{"compound": "tetragonal Cs2MoBr2F4", "space_group": "I4/mmm, tetragonal", "method": "r2SCAN+U+rVV10", "atomic volume [Å3/atom]": 24.7}